First-principles data

| crystal | space group | system | expt. | method | remark | electron work function [eV] |
|---|---|---|---|---|---|---|
| (110) cubic Ag1 Cu1 Ni1 Sn1 surface | F4̄3m, #216 | 8.9 Å film | - | LDA | - | 4.68 |
| (112̄0) hexagonal Hf1 N2 Zr1 surface | P6̄m2, #187 | 7.9 Å film | - | GGA-PBEsol | - | 3.87 |
| (110) tetragonal As1 In3 P2 surface | P4mm, #99 | 11.3 Å film | - | GGA-PBEsol | - | 4.28 |
| (100) tetragonal Cu1 O2 Sn1 surface | P4/nmm, #129 | 5.7 Å film | - | revPBE+D3(BJ) | - | 4.59 |
| PdCoOSe | R3m | (11-20) surface, 6.3 Å film | - | GGA-PBE | - | 4.97 |
| (0001) trigonal Ag2 In3 surface | P3̄m1, #164 | 11.7 Å film | - | AM05 | - | 3.96 |
| (100) orthorhombic In1 Ni2 Sb1 surface | Pmn2₁, #31 | 3.8 Å film | - | GGA-PBEsol | - | 4.30 |
| tetragonal WSi2 | I4/mmm | (001) surface, 3.9 Å film | WSi2 (I4/mmm): work function = 4.62 eV | GGA-PBEsol | - | 4.51 |
| TaNb2C3 | I4/mmm | (001) surface, 20.0 Å film | - | LDA | - | 3.95 |
| CoAl (cobalt aluminide) | - | (110)-oriented slab, about 8 Å thick | - | GGA-PBEsol | - | 4.96 |
| monoclinic Nb5 S8 | C2/m, #12 | 2D sheet, 2 layers | - | LDA | - | 6.06 |
| Cr1 Ge1 Te2 | - | (101̄0)-oriented slab, about 11 Å thick (on the ordered crystal's own axes) | - | GGA-PBEsol | - | 4.44 |
| (010) monoclinic As1 B2 Ga1 N2 surface | Cm, #8 | 4.5 Å film | - | PBE+D3(BJ) | - | 4.86 |
| (112̄0) trigonal Co1 Mn1 Ni1 surface | P3m1, #156 | 4.9 Å film | - | GGA-PBEsol | doubtful | 4.37 |
| (101̄0) hexagonal Ge1 Sn1 surface | P6₃/mmc, #194 | 6.7 Å film | - | GGA-PBEsol | - | 4.54 |
| HfZrC2 | R-3m | (11-20) surface, 6.6 Å film | - | LDA | - | 3.21 |
| (101̄0) trigonal Co3 Ir1 Ni2 surface | P3̄m1, #164 | 8.8 Å film | - | GGA-PBEsol | - | 4.89 |
| (110) face-centered cubic ruthenium metal surface | - | 5.3 Å film | Ru (hcp, P63/mmc): work function = 4.8 eV (polycrystal) | optB86b-vdW | - | 4.83 |
| (110) B32 lithium aluminide surface | - | 6.7 Å film | - | r²SCAN | - | 4.13 |
| ZnIn2S4 | - | sheet | - | PW91 | doubtful | 6.82 |
| Pb1 Sn1 Te2 | - | (110)-oriented slab, about 10 Å thick ({100} on the underlying cubic axes), with Cd for the outermost Sn | - | r²SCAN | doubtful | 4.69 |
| (001) orthorhombic Co2 Ni1 Si6 surface | Immm, #71 | 22.5 Å film | - | LDA | - | 5.16 |
| tetragonal LiFeAs (lithium iron arsenide) | P4/nmm, #129 | (100) surface plane, 7.6 Å film | - | r²SCAN | doubtful | 4.19 |
| (101̄0) rhombohedral Co1 Rh1 surface | R3̄m, #166 | 6.1 Å film | - | r²SCAN | - | 4.57 |
| orthorhombic chromium diiodide | - | 2D sheet, 4 layers | - | PBE+D3(BJ) | - | 4.37 |
| tetragonal Ni₂B (dinickel boride) | I4/mcm, #140 | (100) surface plane, 4.9 Å film | - | LDA | - | 4.50 |
| (0001) D019 NbCo₃ surface | - | 8.3 Å film | - | r²SCAN | - | 5.04 |
| (112̄0) trigonal Al1 N2 W1 surface | P3m1, #156 | 7.5 Å film | - | GGA-PBE | - | 3.59 |
| (010) orthorhombic Mo2 W3 surface | Fmmm, #69 | 9.0 Å film | - | GGA-PBEsol | - | 4.58 |
| FeB-type HfSi | Pnma | (100) surface, 6.8 Å film | - | rVV10 | - | 3.25 |
| HfZrTiN3 | Imm2 | (010) surface, 8.9 Å film | - | r²SCAN+SOC | - | 2.15 |
| Mo1 Nb1 Se4 | - | Ga_Nb defect in a sheet, 25% Ga | - | GGA-PBE | - | 5.37 |